According to transition-state theory with Eckart tunneling on PBE0-D3(BJ)//ωB97X-D3(BJ), gas-phase N₂H₄ activation by IrCl₃ through oxidative addition to yield Ir(NH₂)₂Cl₃ (remark: the same calculation in ωB97M-V missed its lab check on rates; needs a change of spin, so may be far slower; overstated, as the saddle lies below the reactants; may be far slower at low pressure; strong spin-orbit coupling is left out) has a common logarithm of the limiting high-pressure second-order rate constant in cm³/(molecule·s) at 100 °C via the triplet pathway of -10.0, a common logarithm of the limiting high-pressure second-order rate constant in cm³/(molecule·s) at 200 °C via the triplet pathway of -10.9, a common logarithm of the limiting high-pressure second-order rate constant in cm³/(molecule·s) at 300 °C via the triplet pathway of -11.6 and a common logarithm of the limiting high-pressure second-order rate constant in cm³/(molecule·s) at 400 °C via the triplet pathway of -12.0.
At the rev-vdW-DF2//r2SCAN+rVV10 level, the etch step (*N)2Si(OH)2 + H3PO4(g) → (*N)Si(OH)2(OPO(OH)2)···*NH (H3PO4 adding across the Si-N back bond; once the site has reacted with 1 H2O; the site also has a dative bond to *NH2) on β-Si$_{3}$N$_{4}$(0001) with a NH$_{2}$ coverage of 6.0 nm⁻² and a NH coverage of 6.0 nm⁻² (lateral cell area of 1.50 nm²) (remark: not checked against measurements; other bonds change too) shows a ΔE$_{rxn}$ (separated reactants → product, most favourable site found) of -1.91 eV.